Computed values

Formula	System	Functional	Average Co–N(amine) bond length [Å]	Average Co–OH₂ bond length [Å]	Total number of HBs donated to the outer solvating waters	no. of H-bonds accepted from outer H₂O
aqueous-phase [Co(C<sub>4</sub>H<sub>13</sub>N<sub>3</sub>)(H<sub>2</sub>O)<sub>3</sub>]2+	octahedral, quartet, ligand bound by 3 amine N; ligand, in any protonation state: diethylenetriamine	B3LYP-D4/C-PCM with 12 explicit outer waters	2.161	2.188	8	3